Calculated properties

crystal & case & functional & remark & result \\
\hline
O vacancy with one H inside, in amorphous InGaO (cation ratio In:Ga = 3:1) & no. of sampled sites that can trap electrons: 16, Fermi level position: CBM & DD-PBE0 & a learned potential made the glass; not checked against measurements & percentage of sites whose stable charge state is +1 100 % \\
an O vacancy holding one H in amorphous InGaZnO4 (cooled at 270 K/ps) & 23 sampled sites that can trap electrons, Fermi level at the conduction band minimum & HISS & a learned potential made the glass; not checked against measurements & percentage of sites whose stable charge state is +1 78 %; percentage of sites whose stable charge state is -1 22 % \\
an O vacancy holding one H in amorphous In-Ga oxide (In:Ga = 1:5) & 24 sampled sites that can trap electrons, Fermi level at the conduction band minimum & HISS & a learned potential made the glass; not checked against measurements & percentage of sites whose stable charge state is +1 54 %; percentage of sites whose stable charge state is -1 46 % \\